Calculated properties

Within PET-OMat-S (machine-learned potential), the (11-20) surface of Pb3Sn2Se2Te3 (space group R3m) (6.6 Å film) is found to have a specific surface energy of 0.36 J m⁻². The (110) facet of cubic Ca1 Mg1 Y1 Zn1 (space group #216) (5.2 Å thick film) was studied in SevenNet-l3i5 (machine-learned potential), where its specific surface energy equals 0.44 J m⁻².